{"formula": "Mn1 O6 Si1 Zn2", "sg": "#4", "xc": "hybrid DFT (HSE06)", "magnitude of the largest Mn magnetic moment within atomic spheres [μB]": 2.68}
{"formula": "TiNbMn2", "sg": "Fm-3m", "xc": "DFT (r2SCAN)", "magnetic moment per atom [Bohr magnetons per atom]": 0.15}
{"formula": "Ga3 Mg1 Zn2", "sg": "#166", "xc": "DFT (r2SCAN)", "optical absorption per unit volume of a small spherical particle in water between 400 and 700 nm [μm²/μm³]": 5.4, "optical absorption per unit volume of a small spherical particle in water between 700 and 1350 nm [μm²/μm³]": 1.4}
{"formula": "C1 Mn2 Zn1", "sg": "#194", "xc": "DFT (r2SCAN)", "minimum manganese–carbon bond distance d_min [Å]": 1.98, "minimum manganese–zinc bond distance d_min [Å]": 2.69}
{"formula": "Cl3 K1 Pb1", "sg": "#63", "xc": "r2SCAN+rVV10", "calculated smallest direct gap [eV]": 3.79, "calculated SOC-corrected band gap [eV]": 2.95}
{"formula": "Ag4 Al1 Zn15", "sg": "#123", "xc": "DFT (r2SCAN)", "Ag 4d partial density of states at the Fermi level per eV per Ag atom": 0.053, "Zn 3d partial density of states at the Fermi level per eV per Zn atom": 0.009, "Al 3p partial density of states at the Fermi level per eV per Al atom": 0.32}
{"formula": "Zr6Al7", "sg": "R-3m", "xc": "DFT (r2SCAN)", "n(Zr 4d) per atom summed over filled states": 3.1, "mean energy of the filled zirconium 4d states measured from the Fermi level [eV]": -1.48, "n(Al 3p) per atom summed over filled states": 2.3, "mean energy of the filled aluminum 3p states measured from the Fermi level [eV]": -3.23}
{"formula": "Ac1 Hf1 S6 U1", "sg": "#163", "xc": "r2SCAN+rVV10", "n(Hf 5d) per atom summed over filled states": 2.5, "n(S 3p) per atom summed over filled states": 4.5, "occupied S 3p band centre relative to the VBM [eV]": -2.16}
{"formula": "As1 Ca1 O6 Rh1", "sg": "#163", "xc": "DFT (r2SCAN)", "d ln M/d ln V": 0.04, "K [GPa]": 110}
{"formula": "Li1 N2 Ta1", "sg": "#15", "xc": "hybrid DFT (HSE06)", "calculated bandgap [eV]": 1.72}
{"formula": "MgHgI2", "sg": "R-3m", "xc": "r2SCAN+rVV10 shifted to the HSE06 gap", "index of refraction at 589 nm for light polarized perpendicular to the c-axis": 2.15, "refractive index along the c axis at 589 nm": 2.09}
{"formula": "Al1 Cl6 I1", "sg": "#4", "xc": "r2SCAN+rVV10", "magnitude of e²qQ/h at the I site [MHz]": 2944, "I NQR frequency ν_NQR (highest line) [MHz]": 881}
{"formula": "antimony pentoxide (Sb₂O₅)", "sg": "#63", "xc": "r2SCAN + SOC", "hole-band spin splitting [meV]": 0.00, "valence-band linear Rashba/Dresselhaus spin-splitting coefficient [eV Å]": 0.00, "energy separation of the spin-split conduction bands [meV]": 0.00, "conduction-band spin-splitting coefficient α [eV Å]": 0.00}
{"formula": "C₁₂H₂₀O₅", "sg": "#5", "xc": "r2SCAN+rVV10", "convex hull distance ΔE_hull [meV/atom]": 158, "cohesive energy of the solid [eV atom⁻¹]": 4.51, "crystal density [g/cm³]": 1.38}
{"formula": "Ba1 Ga6 Mg2", "sg": "#71", "xc": "DFT (r2SCAN)", "elastic modulus c11 [GPa]": 102, "elastic modulus c12 [GPa]": 24.0, "elastic modulus c13 [GPa]": 23.0, "elastic modulus c22 [GPa]": 53.4, "elastic modulus c23 [GPa]": 40.5, "elastic modulus c33 [GPa]": 133}
{"formula": "Rb3CoAg2H9", "sg": "R-3m", "xc": "hybrid DFT (HSE06)", "calculated bandgap [eV]": 0.00}